Simulation summary

With GGA-PBEsol, we obtain for the (001) face of Co-Ni compound CoNi4 (No. 12) (10.5 Å thick film) a work function of 4.70 eV.